Simulation summary

Compound  Symmetry  System  Functional  Remark  Result
gas-phase formation of ScH₃ and HCl from ScH₂Cl and H₂ by protonolysis  -  -  collision-limit rate theory on r²SCAN-D4//ωB97X-D3(BJ)  the same calculation in ωB97M-V missed its lab check on rates; no saddle was found, and the real rate may be far lower  log10 k∞ at 100 °C (upper limit, k∞ in cm³ molecule⁻¹ s⁻¹) -41.1; log10 k∞ at 200 °C (upper limit, k∞ in cm³ molecule⁻¹ s⁻¹) -34.2; log10 k∞ at 300 °C (upper limit, k∞ in cm³ molecule⁻¹ s⁻¹) -29.8; log10 k∞ at 400 °C (upper limit, k∞ in cm³ molecule⁻¹ s⁻¹) -26.7
reconstructed F-terminated a-SiO₂ surface  -  one impact of a neutral 5 eV O atom, vertical incidence, aimed 0.1 Å from the highest Si, line passing 0.89 Å from an F at z = +0.8 Å and 0.10 Å from an Si at z = −0.4 Å (z up from the top), slab 0 K, depth below the host's top atom, negative above  r²SCAN molecular dynamics  the total energy wasn't well conserved; one trajectory, not a mean; a learned potential made the glass  Ek(projectile) at t = 1.2 fs 5.02 eV; Ek(projectile) at t = 9.3 fs 4.95 eV; Ek(projectile) at t = 17.7 fs 3.85 eV; Ek(projectile) at t = 21.9 fs 2.53 eV; Ek(projectile) at t = 30.7 fs 1.79 eV; Ek(projectile) at t = 45 fs 1.31 eV
diamond (carbon)  -  Ge–C complex (Ge_{C}–Cᵢ), charge +1, spin 1/2, about C1 symmetry, nucleus: C with 4 C at 1.50 to 1.56 Å, 2.28 Å from the atom with the most spin  r²SCAN on HSE06 geometries  in a test radical the isotropic part was over 25% off the all-electron value  isotropic ¹³C hyperfine coupling constant 34.9 MHz; dipolar part of the ¹³C hyperfine interaction, (A∥ − A_iso)/2 5.16 MHz
ZnO with 25% cation-site Be doping in the layered-hexagonal (h-BN-type) phase, layers held planar  -  film constrained in plane to the (0001) net of the wurtzite phase, equibiaxial strain 0%, alloy modeled by one Zn₃₆Be₁₂O₄₈ SQS  DFT-r2SCAN  not checked against measurements  relative energy (wurtzite film = 0) 223.8 meV per formula unit
Ga2O3  C2/m  cleavage on the (010) plane, β-gallia-type structure, axes b < c < a, β = 104°, cut between atomic planes 1.52 Å apart, with Ga and O outermost on both sides  DFT-r2SCAN  -  traction at a rigid opening displacement of 0.15 Å 24.6 GPa; traction at a rigid opening displacement of 0.3 Å 35.3 GPa; traction at a rigid opening displacement of 0.45 Å 39.5 GPa; traction at a rigid opening displacement of 0.6 Å 38.1 GPa; traction at a rigid opening displacement of 0.8 Å 32.8 GPa; traction at a rigid opening displacement of 1.05 Å 25.3 GPa
reaction Rh(EtCp)(chd)* → Rh(cyclo[C(CHCH3)CHCHCHCH])(chd)* + H* on Rh(111) precovered with 5.7 NH per nm²  -  1.57 nm² cell, chd: 1,3-cyclohexadiene  rev-vdW-DF2  this method missed its lab check on clean surfaces' barriers; the barrier may be too high, as the path starts above the reactants' lowest state; any barrier to entering the layer is left out  transition-state energy referenced to the vapour-phase reactant 0.24 eV
polar orthorhombic (Pca21) Hf₀.₅Zr₀.₅O₂ with Y on 12.5% of the cation sites and compensating vacancies on 3.12% of the O sites  -  (001) film with εxx = εyy = 0% in the film plane, one Hf₁₄Zr₁₄Y₄O₆₂ SQS supercell, homogeneous reversal via space group Pbcm, O atoms traversing the cation planes  HSE06 on r²SCAN+rVV10 geometries  not checked against measurements  ferroelectric switching barrier 192.5 meV per formula unit
In₂O₃ in the amorphous state  -  In atom (bonded to 5 O; 3.11 Å from the defect) at interstitial H (charge -1; as a hydroxyl; nearest metals In at 2.3 Å, In at 2.7 Å, In at 2.7 Å, In at 2.8 Å and In at 3.1 Å)  LAK on r²SCAN geometries  such values missed their lab check, which had only other elements; a learned potential made the glass; it may ionize in a larger cell; metals trap two of the electrons, and in HSE06 such forms are almost never as stable as charge +1; includes a lasting rearrangement of the glass  quadrupole coupling constant C_Q of ¹¹⁵In 109 MHz
Mo_Al defect near the amorphous Al₂O₃/1L MoS₂ interface  -  5.0 Å into the amorphous Al2O3 from interface 1, at a site bonded to 4 O, Fermi level at the VBM of monolayer MoS2, against bcc Mo and fcc Al  r²SCAN+rVV10  one site in one model; includes a wider rearrangement of the stack; not checked against measurements  E_form(q = +2) 1.72 eV
Pd₂Al₃  P-3m1, trigonal  free-standing (10-10) nanofilm (thickness 0.8 nm), thickness 7 atomic layers, two Al-terminated surfaces, T = 300 K, I ∥ [1-210]  PBEsol on rescaled r²SCAN geometries  not checked against measurements  ballistic Landauer conductance per width 4.56 G₀/nm; Sharvin conductance per unit cross section GSh/A 0.441 ×10¹⁵ S/m²; ballistic conductance per unit area normalised by its bulk value 0.790; σ/σ_bulk (same constant τ) 0.588
a shorted capacitor of polar (Pca21) Hf0.5Zr0.5O2 (111) between Ir(111) electrodes  -  6 cation planes thick, ordered alloy, fcc Ir strained to fit the film, abrupt single-domain model, polarization counted from cubic fluorite, with 1/2 O removed and 1/2 N added for each outermost cation at its top interface, polarized away from the top interface, at the interface that the polarization points away from  r²SCAN+rVV10  not checked against measurements  maximum protrusion of film oxygen beyond the film's outermost cations 0.66 Å
amorphous multicomponent oxide with In, Ga and Zn cations in a mole ratio of 1:1:2  -  Zn atom (bonded to 4 O; 2.73 Å from the defect) at interstitial H (charge -1; as H on metal; nearest metals Ga at 1.6 Å, In at 2.2 Å, Zn at 2.6 Å, Zn at 2.7 Å and Ga at 3.6 Å)  LAK on r²SCAN geometries  such values missed their lab check; a learned potential made the glass; usually not the lowest form at this charge; includes a lasting rearrangement of the glass  ⁶⁷Zn quadrupole coupling constant (C_Q) -11.2 MHz
SiH2Cl adsorbed on Si-terminated IrSi(011) (axes b < a < c) precovered with 2.5 CH2CHCH2 per nm²  -  in-plane cell area 1.57 nm²  rev-vdW-DF2  -  net adsorbate charge (Bader partitioning of the electron density) 0.45 e; Δφ on adsorption 0.11 eV; ω_max of the adsorbate (harmonic) 2124 1/cm
β-Si3N4(0001) with 6.0 F and 6.0 NH per nm², after adsorbing 1.3 HF per nm²  -  1.50 nm² cell  RPBE//r²SCAN+rVV10  a rebuilt layer, which a real surface needn't reach  modification-induced vacuum level shift, measured against the potential deep inside the slab -0.22 eV
intermediate in the aqueous cleavage of the Ge-O bond of Ge(GeH3)2(OH)-OGeH3 (a cluster model of germanium's native oxide) by OH⁻  -  3 further explicit waters, etchant at 1 mol/L, associative path; at this point: adduct  B3LYP-D4/C-PCM  -  interatomic distance r(Ge-O) for the bond to the departing group 2.034 Å
AlN(0001) with a 3:4 ratio of adsorbed F to top-layer Al  -  surface Al atom (bonded to 3 N, and to N of the adsorbate; 1.8 Å below the adsorbate-free surface's top heavy atom) beside intact adsorbed NH3, θ = 1.00 nm⁻²  r²SCAN ΔSCF on r²SCAN+rVV10 geometries  its lab check passed, but had no case like this; the slab has an unscreened polarization field; the slab's own field lowers the top's lines by roughly 0.55 eV against the substrate's; its calibration, in a metal, may not carry over; a bond of the surface opens  Al 2p3/2 BE (vs. E_vac of the adsorbate-free surface, one-point calibration to experiment) 80.07 eV
amorphous In-Ga oxide (In:Ga = 1:5)  -  O atom (bonded to 3 Ga; 3.32 Å from the defect) at interstitial H (charge +1; as a hydroxyl; nearest metals Ga at 2.4 Å, Ga at 2.5 Å, Ga at 2.6 Å, In at 2.8 Å and Ga at 2.8 Å)  DFT-r2SCAN  such values missed their lab check; a learned potential made the glass  ¹⁷O NMR quadrupolar coupling parameter C_Q 5.78 MHz; EFG asymmetry parameter η 0.14
a-La₂O₃/a-SiO₂ interface with a nearby oxygen vacancy  -  interface 1, depth 6.0 Å into a-SiO₂, 2 silicon neighbors  TASK  one site in one model; a metastable level in HSE06; the same calculation in HSE06 missed its lab check  Et − Ev (-1/-2), a-La₂O₃ 4.08 eV
InGaZnO₄ in the amorphous state  -  O atom (bonded to 4 In; 2.67 Å from the defect) at an O vacancy with one H 2.7 Å away (charge -1; as H on metal; the missing O was bonded to 1 In and 2 Zn; the metals nearest to the vacant site are Zn at 1.2 Å, Zn at 1.8 Å, In at 2.3 Å, Ga at 2.9 Å and Ga at 2.9 Å)  DFT-r2SCAN  such values missed their lab check; a learned potential made the glass; metals trap two of the electrons, and in HSE06 such forms are almost never as stable as charge +1; the sign means little, as η is near 1  ¹⁷O NMR quadrupolar coupling parameter C_Q -2.63 MHz; EFG asymmetry parameter η 0.93
amorphous ternary oxide containing indium and zinc in a mole ratio of 1 to 3  -  O atom (bonded to 1 In and 3 Zn; 3.37 Å from the defect) at an O vacancy (charge +2; the missing O was bonded to 4 Zn; nearest metals Zn at 2.2 Å, Zn at 2.4 Å, Zn at 2.5 Å, Zn at 2.8 Å and Zn at 3.5 Å)  LAK on r²SCAN geometries  such values missed their lab check; a learned potential made the glass  ¹⁷O NMR quadrupolar coupling parameter C_Q 3.17 MHz
zinc-blende aluminium arsenide  -  Te–vacancy complex (Te_{As}–V_{Al}), charge-state-specific ground-state geometry  DFT-HSE06  the spin is unsure; it may have changed its form; not checked against measurements  E_f(ε) − E_f(0) for charge state q = 0, biaxial strain ε = -2% in the (001) plane, most favorable orientation -93 meV
IrO(acac)(a) → IrO(a) + acac(a) on iridium(100)  -  acac: acetylacetonate  rev-vdW-DF2  this method puts whole depositions too far uphill  reaction energy relative to isolated adsorbed species, without coadsorbate interactions -1.05 eV
(111) surface of CoSi₂, terminated by a Si-Co-Si trilayer and initially bare, after adsorbing 8.2 I per square nanometre  -  removal of one surface atom as CoI3(g), surface area of 1.10 nm² per cell  rev-vdW-DF2//r²SCAN+rVV10  not checked against measurements; an upper bound  ΔE_removal at the most favorable site found, with any ligands drawn from the surface 4.64 eV
GaAl₇N₈  Cm, monoclinic  Gd substituting for Al, ordered-alloy cell, site 2a, N coordination number 4, mean distance to these N atoms 1.90 Å, with elemental reference states as the atomic chemical potentials  DFT-HSE06  the guest's 4f shell is frozen; not checked against measurements  formation energy (EF = Eg/2) 1.92 eV; most stable charge state with the Fermi level at midgap 0.00 e; formation energy at the VBM for charge state +1 1.70 eV; formation energy at the VBM for charge state 0 1.92 eV